Compound; Space group; System; Functional; Remark; Result
trigonal AlZr₆Te₂; #157; P_Te center, 1 of 6 replaced; r2SCAN meta-GGA; -; energy of substitution -1.10 eV
Cd4MnS4Se; I-4; (100) surface, 4.6 Å film; HISS; -; total magnetic moment per atom 0.50 μ_B/atom
tetragonal BiSn₂Ga₂; #127; -; DFT-LDA; -; density of states N(E) averaged over approximately E_F ± 0.2 eV 0.481 states/eV per atom
Cu2ZrF8; I422; (101) surface, 4.7 Å film; r2SCAN meta-GGA; -; specific surface energy 0.42 J/m2
Sn2Pt3S3Se7; P3m1; -; DFT-LDA; -; density of states N(E) averaged over approximately E_F ± 0.4 eV 0.197 states/eV per atom
monoclinic Ta₂ZrHfSe₈; #12; two-dimensional crystal, 1L; rVV10; -; cleavage energy E_cl 0.45 J/m2
hexagonal In₂SeS; #186; two-dimensional crystal, 1L; r2SCAN+D3(BJ); -; enthalpy of formation -0.65 eV/atom
triclinic V₂AlTiC₄; #2; neutral v_C center (next to 2 Al, 1 Ti and 3 V), pure-element reservoirs, 32-atom supercell; HSE06 hybrid DFT; doubtful: it includes the strain energy of another functional's geometry; formation energy E_f -0.60 eV